Al2InGaTeSe3, sheet, -1% biaxial strain in its plane; PBE0@PBE; calculated band gap: 3.12 eV
wurtzite beryllium telluride; PET-MAD-S 1.6+D3(BJ) (machine-learned potential); bulk modulus: 57 GPa; vs measured: BeTe (F-43m): bulk modulus 66.8 GPa